Calculated properties

DFT-HSE06 run on zinc-blende GaAs (F-43m), Ga on As's site next to N on As's site, charge +1, spin 1/2, about C1 symmetry, nucleus: As with 4 Ga at 2.44 to 2.54 Å, 3.83 Å from the atom with the most spin finished: arsenic-75 quadrupolar coupling constant CQ = 26.1 MHz, η = 0.43, Voronoi atomic spin population ρ = 0.053 electrons, integrated s spin density inside the atomic PAW sphere = 0.002 electrons, PAW-sphere p spin population of the atom = 0.029 electrons, integrated d spin density inside the atomic PAW sphere = 0.001 electrons